Computed values

Calculations on atomic F adsorbed on α-cristobalite SiO2(101) with 4.9 Si-H per nm² (coverage 0.61 per nm², reacted: on 1 Si, H came loose from the slab, and in the surface 1 Si-H bond opened) with ωB97M-V//r2SCAN+rVV10 (remark: not checked against measurements; other products may be lower) yield a reactive adsorption energy from the gas (negative if exothermic) of -2.76 eV. With r2SCAN+rVV10, we obtain for MoOCl4 adsorbed on bare Si(100), with buckled dimers (p(2×2)) (coverage 0.85 per nm², reacted: split into MoOCl2 (on Si) and 2 × Cl (on Si), 2 Mo-Cl bonds opened) (remark: this method missed its lab check; other products may be lower) a reactive adsorption energy from the gas (negative if exothermic) of -5.29 eV. Calculations on O3 adsorbate on chlorinated P2_1/c HfO2(-111), 2.3 terminal and 6.9 bridging Cl nm⁻² (coverage 0.76 per nm², reacted: split into O2Cl (with Cl from the surface, unbound) and O (on Hf), 1 O-O bond opened) with HSE06-D3//r2SCAN+rVV10 (remark: not checked against measurements; other products may be lower) yield a reactive adsorption energy from the gas (negative if exothermic) of 0.08 eV. Calculations on PCl3 adsorbed on OH-terminated amorphous Al2O3 (7.2 OH nm⁻²) (coverage 0.90 per nm², reacted: split into PCl2 (on O) and HCl (with H from the surface, unbound), 1 P-Cl bond opened) with r2SCAN+rVV10 (remark: not checked against measurements; one small patch, and a learned potential made the glass; the surface is metastable, as it has a lower form; other products may be lower) yield a reactive adsorption energy from the gas (negative if exothermic) of -1.57 eV.